Simulation summary

| compound | space group | functional | DOS within ~0.2 eV of E<sub>F</sub> [states/eV per atom] |
|---|---|---|---|
| Ca6 O1 Y2 | Fm-3m | r2SCAN | 1.213 |